| compound | method | separation work [J m⁻²] | minimum distance across the interface d_min [Å] | contact potential difference Φ(ZrN) − Φ(FeAl6) [eV] |
|---|---|---|---|---|
| ZrN(100) (Fm-3m)/FeAl6(001) (Cmcm) interface | r2SCAN+rVV10 | 1.86 | 1.94 | -2.09 |